Computed values

## SrCd2YTe4 [Imma, #74], Imma configuration, 62% heteroatomic pairs
DFT-HSE06 results
computed bandgap: 0.00 eV